Computed values

NaZnCrCl6 in P-31c was studied in r2SCAN+U, where its formation energy per atom equals -1.5 eV/atom.

Within r2SCAN+rVV10, sodium thallium scandium iodide (NaTl2ScI6) in R3 is found to have a formation energy per atom of -1.1 eV/atom.

Sn5GeTe7 in C2/m was studied in r2SCAN+rVV10, where its formation energy per atom equals -0.2 eV/atom.

La2RhSn3 intermetallic in Cm was studied in r²SCAN, where its formation energy per atom equals -0.8 eV/atom.

TiZnAl intermetallic in Imma was studied in r²SCAN, where its formation energy per atom equals -0.4 eV/atom.

YPdPt2Ga2 intermetallic in P-3m1 was studied in r²SCAN, where its formation energy per atom equals -1.0 eV/atom.

Within r²SCAN, MgNi5Al6 in Cmmm is found to have a formation energy per atom of -0.5 eV/atom.

magnesium tin selenide (MgSn3Se4) in R-3m was studied in r2SCAN+rVV10, where its formation energy per atom equals -0.7 eV/atom.

sodium magnesium cadmium fluoride (Na2MgCdF6) in P2_1/c was studied in r²SCAN, where its formation energy per atom equals -3.1 eV/atom.

KAlP2S6 in Fdd2 was studied in r2SCAN+rVV10, where its formation energy per atom equals -0.8 eV/atom.

Within r2SCAN+rVV10, potassium thallium neptunium sulfide (K2TlNpS4) in P2/m is found to have a formation energy per atom of -1.3 eV/atom.

Cu2MnSnSe3S in Cm was studied in r²SCAN, where its formation energy per atom equals -0.5 eV/atom.

Within r²SCAN, Mg2RhAu3 intermetallic in Pm is found to have a formation energy per atom of -0.4 eV/atom.

Rb2Ac2NpS6 in C2/m was studied in r2SCAN+rVV10, where its formation energy per atom equals -2.1 eV/atom.

Within r²SCAN, barium calcium magnesium fluoride (BaCaMgF6) in P-31c is found to have a formation energy per atom of -4.0 eV/atom.

Within r²SCAN, NbIr2Cu intermetallic in I4/mmm is found to have a formation energy per atom of -0.4 eV/atom.

Within r²SCAN, CaY2Al9 in R-3m is found to have a formation energy per atom of -0.4 eV/atom.

Y2Ni4Ge3P in P4mm was studied in r²SCAN, where its formation energy per atom equals -0.8 eV/atom.

Mg8Au2Al in Imm2 was studied in r²SCAN, where its formation energy per atom equals -0.3 eV/atom.

Within r²SCAN, calcium lanthanum copper silicide (CaLaCuSi3) in Fmmm is found to have a formation energy per atom of -0.7 eV/atom.

Within r2SCAN+rVV10, Cs2TlScS4 in Fddd is found to have a formation energy per atom of -1.3 eV/atom.

Cs3NaIrO4 in C2/c was studied in r²SCAN, where its formation energy per atom equals -1.4 eV/atom.

hafnium iron boride (HfFeB4) in Pbam was studied in r²SCAN, where its formation energy per atom equals -0.6 eV/atom.

LaZnBi2 in I4/mmm was studied in r2SCAN+rVV10, where its formation energy per atom equals -0.6 eV/atom.

Within r2SCAN+U, Na2CoSi4O10 in P-1 is found to have a formation energy per atom of -2.7 eV/atom.

Within r²SCAN, Ba3Rh2O7 in I4/mmm is found to have a formation energy per atom of -2.0 eV/atom.

Within r²SCAN, ruthenium aluminum germanide (Ru3AlGe2) in Cmmm is found to have a formation energy per atom of -0.4 eV/atom.

strontium antimonide (Sr11Sb10) in I4/mmm was studied in r2SCAN+rVV10, where its formation energy per atom equals -1.2 eV/atom.

CuNiO2 in P63/mmc was studied in r2SCAN+U, where its formation energy per atom equals -0.9 eV/atom.

NaSn(CO3)(PO4) in P21/m was studied in r²SCAN, where its formation energy per atom equals -2.0 eV/atom.

Within r2SCAN+U+rVV10, TlNiAsBr6 in P312 is found to have a formation energy per atom of -0.6 eV/atom.

Within r²SCAN, La2CuGeN in P2_1/m is found to have a formation energy per atom of -1.0 eV/atom.